DFT results

## low-density a-InGaZnO4 (ρ = 4.75 g/cm³), O atom (of a hydroxyl; neighbours In at 2.18 Å (which has 5 O), In at 2.20 Å (6 O); H at 0.970 Å; 0.97 Å from the defect) at interstitial H (charge +1; as a hydroxyl; nearest metals In at 2.6 Å, In at 2.6 Å, Ga at 2.8 Å, Zn at 3.4 Å and In at 3.5 Å)
LAK on r²SCAN geometries results
remark: such values missed their lab check; a learned potential made the glass
oxygen-17 quadrupolar coupling C_Q: -6.78 MHz
electric field gradient asymmetry parameter: 0.36